In2Al2B3N7 (No. 44)
functional: SevenNet-0 (machine-learned potential)
lowest ω_opt(Γ) (< 0 if imaginary): 67.65 cm⁻¹

YPd2Zn3 (P6/mmm)
functional: PET-OMAD-S (machine-learned potential)
lowest ω_opt(Γ) (< 0 if imaginary): 81.72 cm⁻¹

Sn2PtTe6 (P-3m1)
functional: BEEF-vdW
lowest ω_opt(Γ) (< 0 if imaginary): 18.94 cm⁻¹

CuAgSn6 (No. 148)
functional: DFT (r2SCAN)
lowest ω_opt(Γ) (< 0 if imaginary): 34.84 cm⁻¹

SrAuS2 (No. 166)
functional: hybrid DFT (HSE06)
lowest ω_opt(Γ) (< 0 if imaginary): 71.30 cm⁻¹

lithium potassium tungstate (KLiWO4) (No. 82)
functional: PET-OMat-S (machine-learned potential)
lowest ω_opt(Γ) (< 0 if imaginary): 84.13 cm⁻¹

BeHg3S4 (P-43m)
functional: DFT-PBEsol
lowest ω_opt(Γ) (< 0 if imaginary): 26.10 cm⁻¹
ne − no: 0.000

NiAgIn4 (No. 123)
functional: SevenNet-l3i5 (machine-learned potential)
lowest ω_opt(Γ) (< 0 if imaginary): 52.82 cm⁻¹